When WO$_2$Cl$_2$* dissociation into WO$_2$Cl* and Cl* on the Si-terminated (112) surface of tetragonal WSi$_2$ with 12.9 preadsorbed O atoms per nm² (surface cell area 1.24 nm²) is calculated with rev-vdW-DF2 (remark: this method missed its lab check on clean surfaces' barriers; the surface itself rearranges; the layer rearranges into a higher form than its reference, and a lower one may exist; may include a further rebuilding of the surface), the E$_{TS}$ − E(separately adsorbed products) is 2.19 eV. We ran HISS on interstitial O near the interface of amorphous Al2O3 on amorphous In3GaZn2O8 (2.9 Å into the amorphous Al2O3 from interface 2, bonded to 2 Al + 1 In at charge +2, bonded to 2 Al + 1 Zn at charge -2) (remark: one site in one model; includes a wider rearrangement of the stack; the defect moves or rebonds away from this site; its depth differs with its charge; the same calculation in HSE06 missed its lab check) and found that its defect effective U parameter centered on charge state +1 is 0.32 eV. When scission of Al(CH$_3$)$_3$* into Al(CH$_3$)$_2$* and CH$_3$* on Al-terminated ZrAl$_3$ (110) in the D0₂₃ (ZrAl3-type) structure is calculated with rev-vdW-DF2 (remark: this method missed its lab check; it probably has a faster way to split; further bonds break past the saddle; the top lies below the separated reactants or products), the activation energy from the adsorbed reactant is 0.01 eV and the energy of the activated complex relative to the reactant in the gas phase is -1.22 eV. When a C atom (in C2H6ClSi; bonded to 3 H and Si; one of 2 alike) of reacted SiMe2Cl2 (split into C2H6ClSi (on Si and Ti) and Cl (on Ti)) on bare, unpassivated (001) surface of the C54 polymorph of TiSi$_2$ (at a coverage of 0.64/nm²) is calculated with PBEsol ΔSCF on r2SCAN+rVV10 geometries (remark: its lab check passed, but had no case like this; the thin slab distorts; the surface is metastable, as it has a lower form; other products may be lower), the binding energy of the C 1s photoemission line (zero at the Fermi level, calibrated using one measured line) is 284.63 eV. We ran HSE06-D3(BJ)//r2SCAN+rVV10 on the ligand transfer O* + SOBr2 → O-SOBr* + Br*, which hands Br to a top Mo atom (originally bonded to 6 O) on bare α-MoO3(010) (1.29 nm² cell) (remark: not checked against measurements; the slab may be too thin) and found that its pre-reaction adsorption energy, negative for a bound state is -0.45 eV and its energy change from the separated reactants to the product is 0.76 eV. We ran HSE06 ΔSCF on r2SCAN+rVV10 geometries on a Ru atom (in a molecule with no bond to the surface; bonded to 10 C) of intact adsorbed Ru(EtCp)2 on hydroxylated monoclinic HfO$_2$($\bar{1}$11) surface (2.3 terminal OH/nm², 2.3 bridging OH/nm²) (at a coverage of 0.76/nm²) (remark: not checked against measurements; less sure for a transition metal in a compound) and found that its core-level Ru 3d5/2 binding-energy shift (relative to Ru bonded to 10 C in gaseous Ru(EtCp)2) is -0.28 eV. When a Zn atom (bonded to 4 O at 1.87 to 2.09 Å) in In-Zn-O in the amorphous phase (In:Zn at. ratio 1:2) (pristine, quenched model 6) is calculated with LAK on r2SCAN geometries (remark: such values missed their lab check; a learned potential made the glass), the zinc-67 quadrupolar coupling C_Q is 27.1 MHz. When an antiparallel bilayer of CdI2-type ZnI2 in AbC AcB stacking (sites lettered from the bottom, anions in capitals) is calculated with optB86b-vdW (remark: not checked against measurements), the dipole potential step (upper vacuum relative to lower vacuum) is 8.1 mV, the frequency of the shearing vibration between rigid layers is 12.5 cm^-1, the out-of-plane rigid-layer mode frequency is 24.2 cm^-1 and the difference in mean electrostatic potential at the atomic sites (upper layer minus lower) is 8.7 mV. When the aqueous cleavage of the Al-N bond of AlF2(H2O)-NHAl(OH)2(H2O) (a cluster model of AlN) by acid hydrolysis with H3O⁺ (3 further explicit waters, etchant at 1 mol/L, hydrolysis) is calculated with ωB97M-V/SMD//B3LYP-D4 (remark: this method missed its lab check; includes the metal's uptake of water; the metal may hold too few waters; forms with a further bridge, which can be much lower, were left out), the ΔE$_{elec}$ of the reactant complex vs. separated reactants is -130.4 kJ/mol, the ZPE-uncorrected electronic energy of the Al–N scission saddle point relative to the separated-reactant limit is -54.8 kJ/mol and the electronic energy of the product complex relative to the isolated reactants is -180.1 kJ/mol. When an N atom (in C2H6N; bonded to 2 C, and to 2 Ga of the surface) of reacted SiMe2(NMe2)2 (split into C4H12NSi (on Ga and O) and C2H6N (on Ga)) on bare (010) β-Ga$_2$O$_3$ (at a coverage of 0.73/nm²) is calculated with r2SCAN on r2SCAN+rVV10 geometries (remark: the surface is metastable, as it has a lower form; other products may be lower), the ground-state Bader charge of N is -1.24 e, the final-state partial charge on N from Bader analysis, including the charge of the core hole is -1.19 e and the extra electrons in the adsorbate's Bader volumes with the core hole relative to the ground state (overestimate of charge transfer) is 0.39. When an O atom (neighbours Zn at 1.92 Å (which has 4 O), In at 2.04 Å (5 O), In at 2.06 Å (6 O)) in amorphous InGaZnO_x (In/Ga/Zn molar ratio 2/1/3) (no defects, quench #1, broadening = 1 eV, energy calibrated to expt. ZnO peak) is calculated with r2SCAN with half a core hole (remark: such values missed their lab check; a learned potential made the glass), the oxygen K-edge XAS onset (0.25 Mb cross-section threshold) is 531.08 eV, the O K-edge XAS centroid (528–548 eV) is 538.75 eV, the location of the 1st of 3 maxima in the O K-edge absorption cross-section is 534.4 eV, the energy of the 2nd of 3 peaks in the O K-edge XANES is 536.3 eV and the O K-edge photoabsorption peak location (no. 3 of 3) is 538.9 eV. We ran DFT-r2SCAN on Ir$_{Zn}$ in ordered Mg$_{0.5}$Zn$_{0.5}$O in No. 26 (ordered alloy) (remark: the spin is unsure) and found that its number of unpaired electrons in the +3 charge state is 0.0, its number of unpaired electrons in the +2 charge state is 1, its number of unpaired electrons in the +1 charge state is 2, its number of unpaired electrons in the 0 charge state is 3, its μ_Ir in the PAW sphere at defect charge state q = +2 is 0.62 Bohr magnetons and its μ_Ir in the PAW sphere at defect charge state q = +1 is 1.37 Bohr magnetons. We ran RPBE//rev-vdW-DF2 on the reaction Al(CH3)3* → Al(CH3)2* + CH3* on Al-terminated RuAl(100) precovered with 14.9 F per nm² (1.07 nm² cell) (remark: the surface itself rearranges; it binds differently on the clean surface) and found that its transition-state energy relative to that on the clean surface, both referenced to the gas phase is 0.62 eV. We ran r2SCAN+rVV10 on a surface In atom (bonded to 5 O, and to Cl of the adsorbate; 0.8 Å below the adsorbate-free surface's top heavy atom) beside reacted ZrCl4 (split into Cl3Zr (on In and O) and Cl (on In)) on clean (111) facet of bixbyite-structured In$_2$O$_3$ (at a coverage of 0.56/nm²) (remark: other products may be lower) and found that its distance from In to its nearest bonded O neighbour is 2.12 angstrom, its longest In-O bond distance is 2.23 angstrom and its bond length between surface In and adsorbate Cl is 2.82 angstrom. We ran optB88-vdW//rev-vdW-DF2 on the reaction Al(iPr-amd)(CH3)* → Al(iPr-amd)* + CH3* on Al/Cu-terminated θ-CuAl2(101) (iPr-amd: N,N'-diisopropylacetamidinate) (remark: this method puts whole depositions too far uphill) and found that its reaction energy at infinite separation of the adsorbed species is 0.40 eV. When an H atom (neighbours In at 1.83 Å (which has 4 O), In at 2.11 Å (4 O), In at 2.37 Å (6 O); nearest O at 2.43 and 2.54 Å) at an O vacancy holding one H (charge -1; as H on metal; the missing O was bonded to 2 In and 1 Ga; nearest metals Ga at 1.7 Å, In at 1.8 Å, In at 2.2 Å, Ga at 3.1 Å and Ga at 3.4 Å) in amorphous InGaZnO_x (In/Ga/Zn molar ratio 3/2/1) is calculated with DFT-r2SCAN (remark: such values missed their lab check, which had only other elements; a learned potential made the glass; it may ionize in a larger cell; metals trap two of the electrons, and in HSE06 such forms are almost never as stable as charge +1), the quadrupolar coupling C_Q(²H) is 0.047 MHz and the η (EFG) is 0.25. When an interstitial Be atom in amorphous hydrogenated silicon nitride, a-SiN:H, containing 20 at.% H (q = 0, average of the lowest-energy sites of the cells) is calculated with DFT-r2SCAN (remark: this method missed its lab check; the glass is a bond-switching model; the guest binds to a flaw of the glass in some cells), the d$_{NN}$ of Be is 1.57 angstrom. When bismuth incorporated on the aluminum sublattice in rhombohedral perovskite AlLaO3 (net spin moment: 0 μB for charge +2, 1 μB for charge +1) is calculated with DD-r2SCAN (remark: one charge is never the lowest (negative U)), the ΔQ (+2/+1) is 1.53 amu^½ Å and the largest atom displacement on changing charge state, +2/+1 is 0.10 angstrom. We ran HSE06 on r2SCAN geometries on an O atom (bonded to 3 In; 3.26 Å from the defect) at interstitial H (charge -1; as a hydroxyl; nearest metals Zn at 2.5 Å, In at 2.6 Å, In at 2.8 Å, In at 2.9 Å and In at 3.3 Å) in amorphous InGaZnO_x (In/Ga/Zn molar ratio 10/1/1) (remark: such values missed their lab check; a learned potential made the glass; it may ionize in a larger cell; metals trap two of the electrons, and in HSE06 such forms are almost never as stable as charge +1) and found that its ¹⁷O C_Q is 4.70 MHz. When an O atom (neighbours Zn at 1.93 Å (which has 4 O), Zn at 2.03 Å (4 O), Zn at 2.05 Å (4 O), In at 2.22 Å (6 O)) in In-Zn-O in the amorphous phase (In:Zn at. ratio 2:1) (no defects, quench #1, broadening = 1 eV, energy calibrated to expt. ZnO peak) is calculated with r2SCAN with a full core hole (remark: not checked against measurements; a learned potential made the glass), the peak absorption cross section at the oxygen K edge (1st peak out of 3) is 1.18 Mb, the X-ray absorption cross-section σ at the 2nd of 3 O K-edge peaks is 0.50 Mb and the O K-edge NEXAFS cross section at the 3rd of 3 maxima is 0.40 Mb. We ran DFT-r2SCAN on N on As's site next to Si on Ga's site in zinc-blende GaAs in F-43m (charge -1, Cs symmetry, local vibrational mode: the 4th highest of 5) and found that its Δω$_{harm}$ (¹⁴N → ¹⁵N at the defect N) is -0.5 cm^-1 and its harmonic vibrational frequency shift on substituting ³⁰Si for the defect's ²⁸Si is -7.2 cm^-1. When the reaction AlCpI* → Al(Cp)* + I* on Al/Ir-terminated IrAl(110) is calculated with harmonic transition-state theory on r2SCAN+rVV10//rev-vdW-DF2 (remark: the same calculation in rev-vdW-DF2 missed its lab check on barriers; an adsorbate's ring lies on the surface, and has nearly left its metal; the saddle has no imaginary mode on a rigid slab; close to its periodic image, so may depend on the cell's size), the log10(k$_f$/s⁻¹) at 200 °C is 5.2, the log10(k$_f$/s⁻¹) at 300 °C is 6.4 and the log10(k$_f$/s⁻¹) at 400 °C is 7.3. When a regular Al–O bond near the a-Al$_2$O$_3$/SnO(001) interface (0.4 Å into the amorphous Al2O3 from interface 1, total charge 0, reaction: Al-O + HF → Al-F + H-O) is calculated with r2SCAN+rVV10 (remark: one path at one site in one model; the bonds that change differ from those named; an end point may not be fully relaxed; may include a change elsewhere in the stack; more than one step, with one saddle converged; HSE06 and r2SCAN have different tops; not checked against measurements), the transition-state energy relative to the isolated neutral site and gas-phase HF is 0.43 eV. When the Na$_{Zn}$–V$_{S}$ center in zinc-blende ZnS in No. 216 (most favourable atomic arrangement for each defect charge) is calculated with DD-r2SCAN (remark: not checked against measurements), the minimum eigenvalue of the elastic dipole tensor P(q = -1), electron chemical potential at the VBM (positive for a defect that expands the host) is -9.7 eV, the intermediate principal double-force moment of the defect (elastic dipole, positive = expansive), charge -1, Fermi level at the top of the valence band is -9.7 eV and the P$_{max}$(q = -1, E$_F$ = E$_{VBM}$), largest eigenvalue of the elastic dipole tensor (positive = expansion) is -2.8 eV. We ran optB88-vdW//rev-vdW-DF2 on CH$_3$CH(CH$_3$)OH on Cp-precovered Mo(110) (2.3 Cp/nm²) (surface cell area 1.75 nm²) (remark: the same calculation in rev-vdW-DF2 missed its lab check on clean surfaces; the clean surface's cell may differ in width) and found that its ΔΔE_ads vs. clean surface (positive = weaker binding) is 0.20 eV. When Ni$_{i}$ in ZrC (zirconium carbide) in No. 225 is calculated with DFT-r2SCAN (remark: not checked against measurements), the Ni defect formation energy (reference: elemental bulk Ni) is 4.32 eV. When the Al$_{Zr}$–Cl$_{O}$ center in monoclinic zirconium dioxide in No. 14 (charge -1, spin 1/2, on the O site with 3 Zr at a mean 2.09 Å, about C1 symmetry, nucleus: Cl with 1 Al at 2.33 Å and 2 Zr at 2.52 to 2.53 Å, part of the defect, 2.52 Å from the atom with the most spin) is calculated with PBEsol on HSE06 geometries (remark: the isotropic part lacks core polarization; in a test radical the isotropic part was over 25% off the all-electron value), the Fermi contact term for ³⁵Cl is -0.64 MHz and the ³⁵Cl dipolar hyperfine constant T (A∥ = a$_{iso}$ + 2T) is 0.56 MHz. When the reaction Si3H8* → SiH3SiH2SiH2* + H* on Si-terminated Mo3Si(110) precovered with 8.9 Si per nm² (1.35 nm² cell) is calculated with RPBE//rev-vdW-DF2 (remark: the reactant is unbound in this method, so this means little), the activation energy from the adsorbed reactant is 0.80 eV. When SiH2CH3 adsorbed on Si-terminated tetragonal MoSi2(112) precovered with 16.9 Si per nm² (1.24 nm² cell) is calculated with optB88-vdW//rev-vdW-DF2 (remark: the same calculation in rev-vdW-DF2 missed its lab check on clean surfaces; the surface itself rearranges; the layer rearranges into a lower form than its reference), the formation energy w.r.t. CH$_4$(g) + SiH$_4$(g) + H$_2$(g) is -0.74 eV and the ΔΔE_ads vs. clean surface (positive = weaker binding) is -0.08 eV. We ran PBEsol on r2SCAN+rVV10 geometries on a free-standing (101) film of 6 cation layers cut from tetragonal (P42/nmc) ZrO2 (indexed on a 3.6 × 3.6 × 5.2 Å cell, 1×2 cell, bare, doped with 1 Si for Zr per 91 Å² cell, dopants in the outermost cation layer) (remark: not checked against measurements) and found that its energy of solution of silicon from α-cristobalite, releasing monoclinic ZrO$_2$ is 0.601 eV per Si and its vacuum-level step change ΔΔE_vac (doped minus undoped, dopant side minus opposite side) is 0.40 eV. We ran DFT-r2SCAN on the Mg$_{Zn}$–Li$_{i}$ center in B4 zinc oxide (charge +1, Cs symmetry, atom: the defect's Li, with 3 O and 6 Zn as neighbours) and found that its largest eigenvalue of the on-site force-constant matrix (all other atoms held fixed) is 6.76 eV/Å², its on-site force constant along the intermediate principal axis (all other atoms fixed) is 6.57 eV/Å² and its minimum principal value of the onsite force-constant tensor Φ$_{ii}$ (all other atoms clamped) is 4.58 eV/Å². We ran r2SCAN+rVV10 on the reaction Ga* + 3 F* + 2 C2H6(g) → Ga vacancy + GaF(C2H5)2(g) + 2 HF(g) at a top Ga atom (originally bonded to 6 F) on GaF$_3$(01$\bar{1}$2) (6-fold coordinated site) (2.01 nm² surface cell) (remark: this method missed its lab check on which materials etch) and found that its energy change of the overall reaction per etched atom is 6.42 eV.